First-principles data

formula; space group; functional; result
BaCa2MgPt; P4/mmm; r2SCAN; energy of formation -0.46 eV per atom
Zn2CrV3O8; R-3; r²SCAN+U; "bulk over shear modulus 2.67; longitudinal sound speed 7.42 km/s; transverse sound speed 3.71 km/s; mean sound speed 4.16 km/s; Debye temperature 565 K; minimum lattice thermal conductivity 1.7 W/(m K)"
BaSr(SO3)2; C2/c; HSE06; calculated band gap 5.94 eV
SrNi9P5; P63/mmc; r2SCAN; "elastic constant (C11) 272 GPa; elastic constant (C12) 107 GPa; elastic constant (C13) 138 GPa; elastic constant (C33) 239 GPa; elastic constant (C44) 73.4 GPa"
SrY4Zn5; P4/mmm; r2SCAN; "field gradient Vzz (Sr) -5.95 ×10²¹ V/m²; field gradient's asymmetry (Sr) 0.00; quadrupole coupling size (Sr) 43.9 MHz; highest NQR line (Sr) 7.32 MHz"
NaLaMgTeO6; P21/m; r2SCAN; "mean Bader basin volume (Na) 8.8 Å³; mean Bader basin volume (La) 17.1 Å³; mean Bader basin volume (Mg) 4.6 Å³; mean Bader basin volume (Te) 8.2 Å³; mean Bader basin volume (O) 13.8 Å³"
K3IBrCl; P21/m; r²SCAN+rVV10; volume 36.6 Å³ per atom
Bi2O2IBr; P4mm; r²SCAN+rVV10; "nearest neighbours (Bi–O) 2.33 Å; nearest neighbours (Bi–Br) 3.20 Å; nearest neighbours (Bi–I) 3.35 Å"